Computed values

1. (001)-oriented polar orthorhombic ZrO2 (space group Pca2_1) between short-circuited (110)-oriented tungsten electrodes, 8 cation planes thick, bcc W strained to fit the film, abrupt single-domain model, polarization counted from cubic fluorite, with 1/2 N added for each outermost cation at its top interface, at the top electrode: TASK on r²SCAN+rVV10 geometries (remark: the same calculation in r2SCAN+rVV10 missed its lab check; includes any change in the interface's bonding) change in the electron barrier on polarization switching (pointing away from the electrode minus toward it) 0.06 eV